Computed values

formula	symmetry	case	theory	remark	result
Ag2BeSiTe4	Fmm2	-	DFT-PBEsol	-	lattice constant a 8.269 Å; lattice constant b 8.273 Å; lattice constant c 12.82 Å; density 5.779 g/cm³; mean distance to the nearest neighbour 2.552 Å; mean distance from Si to its 4 nearest neighbours 2.562 Å
Al4PdSi	R-3m	point defect Ga_Al (4-fold site), 1 in 16	DFT-PBEsol	doubtful	density of states within about 0.4 eV of the Fermi level 0.341 states/eV per atom
CuC2N3	Cmcm	point defect Sn_Cu, 1 in 6	r2SCAN+D3(BJ)-ATM	doubtful: the cell isn't fully relaxed	substitution energy 1.49 eV
Ti7Co3	P63mc	neutral H interstitial, 40-atom cell, Ti-rich	mBEEF	doubtful: it includes the strain energy of another functional's geometry	defect formation energy -0.27 eV